With LAK on r2SCAN geometries, we obtain for an In atom (neighbours O at 2.09, 2.14, 2.14, 2.19, 2.30 and 2.49 Å; nearest metal Ga at 3.25 Å; 2.03 Å from the defect) at an O vacancy (charge +2; the missing O was bonded to 2 In and 1 Ga; nearest metals In at 2.0 Å, In at 2.1 Å, Ga at 2.4 Å, In at 2.9 Å and Ga at 3.4 Å) in amorphous In-Ga oxide (In:Ga = 2:1) (remark: such values missed their lab check, which had only other elements; a learned potential made the glass; includes a lasting rearrangement of the glass) a ¹¹⁵In NMR quadrupolar coupling parameter C_Q of -235 MHz and an EFG asymmetry parameter η of 0.73.
Calculations on an In atom (bonded to 5 O; 3.92 Å from the defect) at an O vacancy holding two H (charge +2; as one H on metal and a hydroxyl; the missing O was bonded to 4 In; nearest metals In at 1.9 Å, In at 2.4 Å, In at 2.5 Å, In at 2.9 Å and Zn at 3.5 Å) in amorphous indium-zinc oxide (2:1 In:Zn) with DFT (r2SCAN) (remark: such values missed their lab check, which had only other elements; a learned potential made the glass) yield a ¹¹⁵In NMR quadrupolar coupling parameter C_Q of 348 MHz and an EFG asymmetry parameter η of 0.30.
Calculations on an In atom (bonded to 5 O; 2.34 Å from the defect) at an O vacancy (charge 0; the missing O was bonded to 3 In; nearest metals In at 2.3 Å, In at 2.3 Å, In at 2.4 Å, In at 2.8 Å and In at 3.2 Å) in amorphous In-Zn oxide (In:Zn = 5:1) with DFT (r2SCAN) (remark: such values missed their lab check, which had only other elements; a learned potential made the glass) yield a ¹¹⁵In NMR quadrupolar coupling parameter C_Q of 183 MHz and an EFG asymmetry parameter η of 0.76.